Calculated properties

| Compound | Symmetry | System | Theory | Lowering of the step energy by relaxation (per period) [meV] | Number of missing neighbours per period (within 3.41 Å, beyond the terraces') | Step period [Å] | Step height [Å] |
|---|---|---|---|---|---|---|---|
| Ti | No. 194 | open [1-100] step on the (0001) surface, unreconstructed, one layer high, from the vicinal (1 1 -2 11) surface with terraces 8.0 Å wide, mean of two alternating steps | PBEsol | 105 | 4 | 5.02 | 2.30 |